{"formula": "amorphous SiOxNy (N/(N+O) = 0.44)", "xc": "r²SCAN+rVV10", "remark": "a learned potential made the glass", "density [g/cm³]": 2.719, "Young's modulus [GPa]": 157, "mean coordination of the cations": 4.00, "mean bond length [Å]": 1.687, "formation energy [eV/atom]": -2.01}
{"formula": "amorphous Sb0.5Te0.4Ge0.1", "xc": "r²SCAN+rVV10", "remark": "a learned potential made the glass", "density [g/cm³]": 5.912, "Young's modulus [GPa]": 24.7, "mean coordination": 2.86, "mean bond length [Å]": 2.857, "formation energy [eV/atom]": 0.0622}
{"formula": "amorphous As24Ge20S56", "xc": "a learned potential", "density [g/cm³]": 2.964, "number density [atoms/nm³]": 35.38, "mean coordination": 2.646}
{"formula": "amorphous B13Fe46Ni41", "xc": "r²SCAN", "remark": "a learned potential made the glass", "density [g/cm³]": 7.967, "mean coordination": 12.3, "mean bond length [Å]": 2.476, "formation energy [eV/atom]": 0.0104}
{"formula": "amorphous Ge17Se20Te63", "xc": "r²SCAN+rVV10", "remark": "a learned potential made the glass", "density [g/cm³]": 5.200, "Young's modulus [GPa]": 18.3, "mean coordination": 2.42, "mean bond length [Å]": 2.634, "formation energy [eV/atom]": 0.0157}
{"formula": "amorphous Ga10Ge18S40Te32", "xc": "r²SCAN+rVV10", "remark": "a learned potential made the glass", "density [g/cm³]": 4.128, "Young's modulus [GPa]": 21.9, "mean coordination": 2.70, "mean bond length [Å]": 2.419, "formation energy [eV/atom]": -0.245}
{"formula": "amorphous Ga30Se55Si15", "xc": "r²SCAN+rVV10", "remark": "a learned potential made the glass", "density [g/cm³]": 4.342, "Young's modulus [GPa]": 34.7, "mean coordination": 3.10, "mean bond length [Å]": 2.409, "formation energy [eV/atom]": -0.455}
{"formula": "amorphous Ge30S49Te21", "xc": "r²SCAN+rVV10", "remark": "a learned potential made the glass", "density [g/cm³]": 3.560, "Young's modulus [GPa]": 17.2, "mean coordination": 2.62, "mean bond length [Å]": 2.349, "formation energy [eV/atom]": -0.190}
{"formula": "amorphous Ag5Sb32Se63", "xc": "r²SCAN+rVV10", "remark": "a learned potential made the glass", "density [g/cm³]": 5.289, "Young's modulus [GPa]": 21.6, "mean bond length [Å]": 2.643, "formation energy [eV/atom]": -0.134}
{"formula": "amorphous Ge46Te54", "xc": "r²SCAN+rVV10", "remark": "a learned potential made the glass", "density [g/cm³]": 5.594, "Young's modulus [GPa]": 28.9, "mean coordination": 2.96, "mean bond length [Å]": 2.740, "formation energy [eV/atom]": 0.0601}
{"formula": "amorphous Si0.8Zr0.09B0.06Ca0.05OxNy (N/(N+O) = 0.75)", "xc": "r²SCAN+rVV10", "remark": "a learned potential made the glass", "density [g/cm³]": 3.103, "Young's modulus [GPa]": 179, "mean coordination of the cations": 4.19, "mean bond length [Å]": 1.823, "formation energy [eV/atom]": -1.55}
{"formula": "amorphous Ge36Se55Sn9", "xc": "r²SCAN+rVV10", "remark": "a learned potential made the glass", "density [g/cm³]": 4.804, "Young's modulus [GPa]": 23.2, "mean coordination": 2.88, "mean bond length [Å]": 2.517, "formation energy [eV/atom]": -0.197}
{"formula": "amorphous B54Si46 oxynitride with 33% N", "xc": "r²SCAN+rVV10", "remark": "a learned potential made the glass", "density [g/cm³]": 2.170, "Young's modulus [GPa]": 80.4, "mean coordination of the cations": 3.43, "mean bond length [Å]": 1.545, "formation energy [eV/atom]": -2.07}
{"formula": "amorphous As6Se49Si45", "xc": "r²SCAN+rVV10", "remark": "a learned potential made the glass", "density [g/cm³]": 3.318, "Young's modulus [GPa]": 29.1, "mean coordination": 2.97, "mean bond length [Å]": 2.326, "formation energy [eV/atom]": -0.240}
{"formula": "amorphous Ti0.85Si0.1Te0.05O2", "xc": "r²SCAN+rVV10", "remark": "a learned potential made the glass", "density [g/cm³]": 3.857, "Young's modulus [GPa]": 111, "mean coordination of the cations": 5.37, "mean bond length [Å]": 1.915, "formation energy [eV/atom]": -3.14}
{"formula": "amorphous Si0.5K0.28Na0.22O1.25", "xc": "r²SCAN+rVV10", "remark": "a learned potential made the glass", "density [g/cm³]": 2.368, "Young's modulus [GPa]": 38.4, "mean coordination of the cations": 4.86, "mean bond length [Å]": 2.237, "formation energy [eV/atom]": -2.70}
{"formula": "amorphous B32Co51Fe17", "xc": "r²SCAN", "remark": "a learned potential made the glass", "density [g/cm³]": 7.768, "mean coordination": 11.8, "mean bond length [Å]": 2.350, "formation energy [eV/atom]": -0.0282}
{"formula": "amorphous Ge9Se50Te41", "xc": "r²SCAN+rVV10", "remark": "a learned potential made the glass", "density [g/cm³]": 4.956, "Young's modulus [GPa]": 17.0, "mean coordination": 2.31, "mean bond length [Å]": 2.561, "formation energy [eV/atom]": 0.0213}
{"formula": "amorphous Ge21S25Se25Te29", "xc": "r²SCAN+rVV10", "remark": "a learned potential made the glass", "density [g/cm³]": 4.267, "Young's modulus [GPa]": 17.0, "mean coordination": 2.46, "mean bond length [Å]": 2.424, "formation energy [eV/atom]": -0.120}
{"formula": "amorphous Hf0.78Si0.22OxNy (N/(N+O) = 0.5)", "xc": "r²SCAN+rVV10", "remark": "a learned potential made the glass", "density [g/cm³]": 8.547, "Young's modulus [GPa]": 162, "mean coordination of the cations": 5.48, "mean bond length [Å]": 2.067, "formation energy [eV/atom]": -2.52}
{"formula": "amorphous Ge15S36Se5Te44", "xc": "r²SCAN+rVV10", "remark": "a learned potential made the glass", "density [g/cm³]": 4.307, "Young's modulus [GPa]": 17.3, "mean coordination": 2.37, "mean bond length [Å]": 2.470, "formation energy [eV/atom]": -0.0549}
{"formula": "amorphous Zr0.37La0.36Hf0.27OxNy (N/(N+O) = 0.3)", "xc": "r²SCAN+rVV10", "remark": "a learned potential made the glass", "density [g/cm³]": 6.810, "Young's modulus [GPa]": 108, "mean coordination of the cations": 6.06, "mean bond length [Å]": 2.286, "formation energy [eV/atom]": -3.06}
{"formula": "amorphous Se0.5As0.4Sb0.1", "xc": "a learned potential", "density [g/cm³]": 4.492, "number density [atoms/nm³]": 33.14, "mean coordination": 2.53}
{"formula": "amorphous Ge24Sb20Se26Te30", "xc": "r²SCAN+rVV10", "remark": "a learned potential made the glass", "density [g/cm³]": 5.299, "Young's modulus [GPa]": 22.4, "mean coordination": 2.76, "mean bond length [Å]": 2.669, "formation energy [eV/atom]": -0.0594}